DFT results

crystal  space group  case  method  remark  result
SiH3(NMe2) adsorbed on bare Cu(100)  -  coverage 0.99 per nm², intact  r2SCAN+rVV10  -  deformation energy of the surface 0.16 eV; deformation energy of the adsorbate 2.34 eV; interaction energy of the deformed adsorbate and surface -4.00 eV; nonlocal dispersion term of the adsorption energy -0.52 eV
Pca2_1 HfO<sub>2</sub> (110) slab in vacuum (8 cation layers)  -  P ∥ c, 1 H<sub>2</sub>O(ads) per face, 36 Å² cell  r2SCAN on r2SCAN+rVV10 geometries  not checked against measurements; sensitive to the arrangement of H  magnitude of the difference between its faces' vacuum levels 0.00 eV
amorphous WO<sub>3</sub> with 4.1 OH/nm² (model of the native oxide on W)  -  reaction O-H* + MoO2Cl2 → O-MoO2Cl* + HCl at a full inhibitor layer of (dimethylamino)trimethylsilane (bound by SiMe3(NMe2) + H* → SiC3H9* + C2H7N; 2.7 per nm²), A = 1.46 nm² per cell  HSE06-D3(BJ)//r2SCAN+rVV10  not checked against measurements; from a constrained structure, not a true saddle; one patch of a glass that a learned potential made; the products lie above the transition state  transition-state energy (relative to the separated reactants) 0.90 eV; shift of the transition-state energy by the inhibitor (inhibited less uninhibited surface, each at its best site) 1.22 eV
4H-SiC  P6<sub>3</sub>mc  Cl atom occupying a C lattice site (ClC), 4H polytype, charge +2, spin 1/2, on the hexagonal site of C, about Cs symmetry, nucleus: Si with 3 C at 1.83 Å, 1 Cl at 2.50 Å and 3 Si at 2.62 to 2.63 Å, with the most spin  PBEsol on HSE06 geometries  the isotropic part lacks core polarization  isotropic ²⁹Si hyperfine coupling a -91.4 MHz; axial ²⁹Si hyperfine coupling b (A∥ = a + 2b) -36.7 MHz
single Cu adatom on Co(0001) with Mn in a quarter of its top layer  -  -  RPBE  not checked against measurements; the added element's arrangement is assumed  hopping diffusion barrier in the easiest direction 0.336 eV
Mo1 Si2  I4/mmm  vacancy-assisted Ge migration, occupying the Si lattice site, associated with a missing Si atom  optB86b-vdW on r2SCAN geometries  not checked against measurements; may not be converged with the cell's size  solute-vacancy binding energy (positive if they attract) 0.20 eV
pair of bare W(110) and, as its reference, amorphous SiO<sub>2</sub> with 4.1 OH/nm²  -  initial uptake of (cyclopentadienyl)tris(dimethylamido)hafnium after the inhibitor butanoic acid (100 Pa; a layer with a one-molecule gap in each cell wherever it stays), gas-phase precursor at a pressure of 10 Pa  transition-state theory on r2SCAN+rVV10 (no better than guessing on published processes)  this method missed its lab check on sticking probabilities; first steps on ideal surfaces, not a film's selectivity; one patch of a glass that a learned potential made; the slab has a lower form; this approach missed its lab check on selectivity; uptake on SiO2 is rough; uptake on W(110) is rough  log10 of the uptake rate on W(110) over that on SiO2 (150 °C) -0.8; log10 of the uptake rate on W(110) over that on SiO2 (250 °C) -2.7; log10 of the uptake rate on W(110) over that on SiO2 (350 °C) -4.0
SiMe3Cl adsorbed on Si(100)-(2×1), with one OH and one H on each dimer, and every OH on the same side of the row  -  coverage 0.85 per nm², intact  CCSD(T)-corrected RPA+rSE//r2SCAN+rVV10  not checked against measurements  adsorption energy (negative if bound) -0.41 eV
amorphous InGaZnO_x (In/Ga/Zn molar ratio 1/1/2)  -  Zn atom (bonded to 4 O; 3.07 Å from the defect) at interstitial H (charge -1; as H on metal; nearest metals Zn at 1.7 Å, In at 2.0 Å, Zn at 2.5 Å, Ga at 3.1 Å and Zn at 3.1 Å)  r2SCAN meta-GGA  such values missed their lab check; a learned potential made the glass; usually not the lowest form at this charge  quadrupole coupling C_Q of ⁶⁷Zn 25.5 MHz; field-gradient asymmetry η 0.28
amorphous-phase In<sub>2</sub>O<sub>3</sub>  -  O atom (bonded to 3 In; 3.16 Å from the defect) at an O vacancy holding two H (charge +2; as one H on metal and a hydroxyl; the missing O was bonded to 4 In; nearest metals In at 2.0 Å, In at 2.1 Å, In at 2.7 Å, In at 2.8 Å and In at 3.8 Å)  HSE06 on r2SCAN geometries  such values missed their lab check; a learned potential made the glass  quadrupole coupling C_Q of ¹⁷O 6.09 MHz
gaseous SbBr2⁻  -  triplet, anion of: antimony dibromide  r2SCAN-D4//ωB97X-D3(BJ)  a ground state's spin is unsure  electronic energy of the singlet relative to the triplet 0.16 eV
Ce-doped polar orthorhombic HfO<sub>2</sub> (Pca2₁) with Ce on 6.25% of cation sites  -  coherently strained (111) film, +3% biaxial, disorder represented by one Hf<sub>30</sub>Ce<sub>2</sub>O<sub>64</sub> quasirandom cell, single ferroelectric domain, 1-axis long, 3-axis parallel to the fluorite-referenced polarization  DFT-LDA  not checked against measurements  elastic constant C44 80 GPa; elastic constant C55 59 GPa; elastic constant C66 104 GPa
the reaction SiH4* → SiH3* + H* on Si-terminated CoSi2(111) precovered with 3.6 CO per nm²  -  1.12 nm² cell  rev-vdW-DF2  -  Si-H distance in the transition state (breaking bond) 1.74 Å; magnitude of the transition state's imaginary frequency (rigid slab) 566 cm-1; net Bader charge on the adsorbate in the transition state -0.18 e; zero-point correction to the forward barrier -0.06 eV
free pair of neutral beryllium and lead atoms  -  b = 0 trajectory on the lowest electronic state found, as a function of relative translational energy  scalar-relativistic CCSD(T)  not checked against measurements  distance of closest approach (at 300 eV) 0.623 Å; distance of closest approach (at 1000 eV) 0.4068 Å
low-density amorphous InGaZnO<sub>4</sub> (5.24 g/cm³)  -  O atom (bonded to 1 Ga and 2 Zn at 1.81 to 1.95 Å), sample 5, generated by quenching, no defect introduced  r2SCAN meta-GGA  such values missed their lab check; a learned potential made the glass; the sign means little, as η is near 1  quadrupole coupling C_Q of ¹⁷O 4.05 MHz; field-gradient asymmetry η 0.94
*AlCl3 + *CuCl → *AlCl4 + *Cu on Al-terminated θ-phase CuAl2(001)  -  -  harmonic transition-state theory on optB88-vdW//rev-vdW-DF2  the same calculation in rev-vdW-DF2 missed its lab check on barriers; the surface itself rearranges  log10 of the forward rate constant in s⁻¹ (200 °C, per site at unit coverages) 6.5; log10 of the forward rate constant in s⁻¹ (300 °C, per site at unit coverages) 7.5; log10 of the forward rate constant in s⁻¹ (400 °C, per site at unit coverages) 8.3; log10 of the backward rate constant in s⁻¹ (300 °C, per site at unit coverages) 8.5
protonolysis reaction RhF<sub>6</sub>(g) + HI(g) → RhF<sub>5</sub>I(g) + HF(g)  -  -  r2SCAN-D4//ωB97X-D3(BJ)  the same calculation in ωB97M-V missed its lab check on activation energies  transition-state enthalpy at 298 K (relative to the separated reactants, quartet path, step 2 of 2) -62.1 kJ/mol
beta-Si<sub>3</sub>N<sub>4</sub>  -  silicon–nitrogen divacancy (VSi–VN), at the N site with 3 Si neighbors (average distance 1.73 Å), spin moment 1 μB in the 0 charge state and 0 μB in the -1 charge state, with the -1 charge state in a metastable structure  DD-r2SCAN + one-dimensional multiphonon theory with HSE06 coupling  from an extrapolated curve; other routes probably dominate; such values missed their lab check badly, and real capture can be far faster  direct multiphonon capture cross-section at 300 K (hole capture at charge -1) 7.5e-20 cm²
gas-phase dissociative electron attachment e⁻ + SeH(OtBu) → Se(OtBu)⁻ + H  -  -  PBE0-D3(BJ)//ωB97X-D3(BJ)  not checked against measurements  thermochemical threshold energy at 0 K 1.13 eV
amorphous InGaZnO_x (In/Ga/Zn molar ratio 4/2/3)  -  In atom (bonded to 5 O at 2.08 to 2.17 Å), sample 4, generated by quenching, no defect introduced  r2SCAN with semicore states  such values missed their lab check, which had only other elements; a learned potential made the glass; the sign means little, as η is near 1  quadrupole coupling C_Q of ¹¹⁵In -261 MHz
diamond-cubic Ge  Fd-3m  C interstitial defect (C<sub>i</sub>), q = +1, S = 1/2, no scattering by free electrons or holes  r2SCAN + T-matrix and Boltzmann transport  this method missed its lab check on dopants that give free carriers; leaves out scattering by the defect's spin or reorientation; rough, as its electronic state depends on the k-points  lattice thermal conductivity at 300 K (1e17 defects/cm³) 60.3 W/(m K); lattice thermal conductivity at 300 K (1e18 defects/cm³) 59.5 W/(m K); lattice thermal conductivity at 300 K (1e19 defects/cm³) 53.5 W/(m K); lattice thermal conductivity at 300 K (1e20 defects/cm³) 34.6 W/(m K); lattice thermal conductivity at 300 K (1e21 defects/cm³) 13.8 W/(m K)
clean AlN (10-10) facet  -  reaction GaCl(g) → GaCl* (adsorption of a growth species), A = 1.23 nm² per surface cell  r2SCAN+rVV10  not checked against measurements  adsorption energy (negative if bound) -2.74 eV
reaction of H<sub>2</sub>O with SiH(GeH<sub>3</sub>)<sub>2</sub>(SiH<sub>3</sub>) in water to give Si(OH)(GeH<sub>3</sub>)<sub>2</sub>(SiH<sub>3</sub>) and H<sub>2</sub>  -  un-ionized molecules at 1 M in pure water, without explicit solvation  ωB97M-V/C-PCM//B3LYP-D4  checked against only a few measurements  Gibbs energy of reaction at 25 °C -45.2 kJ/mol
dissociative electron attachment to gas-phase MoFCl<sub>4</sub> yielding MoCl<sub>4</sub>⁻ + F  -  -  r2SCAN-D4//ωB97X-D3(BJ)  not checked against measurements  thermochemical threshold energy at 0 K 1.08 eV